DFT results

With PBE+D3(BJ), we obtain for a 2D sheet of Sb2Te3 an E_vac − E_CBM of 4.14 eV. With LDA, we obtain for a 2D sheet of ZrAsBr (uniaxial ΔL/L0 = -1.2% along the in-plane direction orthogonal to a shortest lattice vector) (remark: doubtful) an E_vac − E_CBM of 3.77 eV. Calculations on a 2D sheet of ordered Ga0.5Al0.5Te (in-plane εxx = εyy = -0.8%) with PBEsol+SOC (remark: doubtful) yield an E_vac − E_CBM of 3.69 eV. With PBE, we obtain for a 2D sheet of ordered Sb2S1.5Te1.5 (remark: doubtful) an E_vac − E_CBM of 5.02 eV. With r²SCAN, we obtain for a sheet of Ge2Bi3SbTe8 (-1.5% biaxial strain in its plane) an E_vac − E_CBM of 3.94 eV. With PBEsol, we obtain for a 2D sheet of ordered SnS0.75Se0.25 (in-plane εxx = εyy = +1.5%) (remark: doubtful) an E_vac − E_CBM of 3.44 eV. Calculations on a sheet of GeTaVS6 with LDA yield an E_vac − E_CBM of 5.57 eV. Calculations on a sheet of HgZnBr4 (on the lattice of CdZnBr4) with PBE yield an E_vac − E_CBM of 4.65 eV. Calculations on a 2D sheet of SnS with HSE06@PBE yield an E_vac − E_CBM of 2.97 eV. With PBEsol, we obtain for a 2D sheet of GaSe an E_vac − E_CBM of 3.78 eV. With PBEsol, we obtain for a 2D sheet of PbMgO2 (remark: doubtful) an E_vac − E_CBM of 2.18 eV. Calculations on a sheet of Al2SeS with PBEsol (remark: doubtful) yield an E_vac − E_CBM of 4.08 eV. With LAK, we obtain for a 2D sheet of BiSrSe2F (lattice parameters set to SrBiS2F values) an E_vac − E_CBM of 4.01 eV. With PBEsol, we obtain for a sheet of Sb2SeTe2 an E_vac − E_CBM of 4.35 eV. With HSE06, we obtain for a 2D sheet of Sn3S2Te3Se (remark: doubtful) an E_vac − E_CBM of 5.17 eV. Calculations on a 2D sheet of GeBiSbTe4 with PBEsol (remark: doubtful) yield an E_vac − E_CBM of 4.76 eV. Calculations on a sheet of ZrSe2 (+6% uniaxial strain in its plane, at right angles to a shortest lattice vector, other dimensions held) with PBE yield an E_vac − E_CBM of 5.09 eV. With PW91, we obtain for a sheet of W2SSe3 (remark: doubtful) an E_vac − E_CBM of 3.58 eV. With r2SCAN+D3(BJ), we obtain for a 2D sheet of ordered GaSe0.25S0.75 (uniaxial ΔL/L0 = +0.8% along the in-plane direction orthogonal to a shortest lattice vector) (remark: doubtful) an E_vac − E_CBM of 3.66 eV. Calculations on a sheet of MoS2 with LAK yield an E_vac − E_CBM of 4.55 eV. With PBEsol, we obtain for a 2D sheet of SbAsSe2Te (remark: doubtful) an E_vac − E_CBM of 4.10 eV. Calculations on a 2D sheet of BiSbSeTe2 (in-plane εxx = εyy = +2%) with r2SCAN+D3(BJ) (remark: doubtful) yield an E_vac − E_CBM of 4.62 eV. Calculations on a 2D sheet of PbO with RPBE yield an E_vac − E_CBM of 1.96 eV. Calculations on a 2D sheet of GaIn3Se3S (in-plane εxx = εyy = -1.2%) with HSE06@PBE (remark: doubtful) yield an E_vac − E_CBM of 3.65 eV.